Computed values

Task: estimate the TASK result for As₂S₂Se in Pnnm.
Answer: calculated band gap 0.2 eV
In the lab, As2S2Se (amorphous) shows an optical gap of 1.79 eV (298 K, photon energy where absorption coefficient is about 8 cm-1, optical transmission).

Task: estimate the r2SCAN0 result for MgAl₂Se₄ in Aem2.
Answer: calculated band gap 4.2 eV

Q: What does HSE03 give for Mg₂RhAl₃ in R-3m (under 20 GPa)?
A: The calculated band gap is 0.0 eV.

Task: estimate the LC-ωPBE result for ordered Ge₀.₅Sn₀.₅Se₀.₅Te₀.₅ in P6₃mc.
Answer: calculated band gap 4.9 eV